With r2SCAN, we obtain for Nb4Mo3Ir2 in P-3m1 an electronic density of states near the Fermi level (within about 0.2 eV) of 0.831 states/eV per atom.
Calculations on CsCl-type cobalt monosilicide in Pm-3m (uniaxial strain ∥ [001]: +1.6%, transverse dimensions constant) with PBEsol yield an electronic density of states near the Fermi level (within about 0.2 eV) of 0.876 states/eV per atom, an average Fermi velocity of 2.536 10⁵ m/s, an electron spin polarization in an energy window around EF of -53.75 %, a max. atomic spin moment ms of 0.492 Bohr magnetons, a strain energy per atom of 0.948 meV/atom and a uniaxial normal stress (compression negative) of 2.712 GPa.
With PBEsol, we obtain for Ta2Re7 in P-3m1 an electronic density of states near the Fermi level (within about 0.2 eV) of 0.762 states/eV per atom, a VRH shear modulus G of 137.5 GPa, a VRH-averaged elastic modulus E of 363.3 GPa, a single-crystal elastic constant C11 of 535.3 GPa, a single-crystal elastic constant C12 of 251.6 GPa and a single-crystal elastic constant C13 of 238.0 GPa.
With r2SCAN-L, we obtain for VCrCo6 in P-6m2 an electronic density of states near the Fermi level (within about 0.2 eV) of 0.992 states/eV per atom.
With PBEsol+U+SOC, we obtain for YRu2BP in Cmcm an electronic density of states near the Fermi level (within about 0.2 eV) of 0.476 states/eV per atom.
With HSE06, we obtain for LaRuGeSi in P21/m an electronic density of states near the Fermi level (within about 0.2 eV) of 0.299 states/eV per atom, a VRH shear modulus G of 65.38 GPa, a VRH-averaged elastic modulus E of 166.7 GPa, a ν (Hill average) of 0.275, a longitudinal sound speed in the polycrystalline material of 5.384 km s⁻¹ and a transverse sound velocity vt of the polycrystalline aggregate of 3.000 km s⁻¹.
Calculations on LaNiSi in I41md with HSE06 yield an electronic density of states near the Fermi level (within about 0.2 eV) of 0.530 states/eV per atom.
Calculations on BaRhIrSn2 in I-4m2 with optB88-vdW yield an electronic density of states near the Fermi level (within about 0.2 eV) of 0.435 states/eV per atom.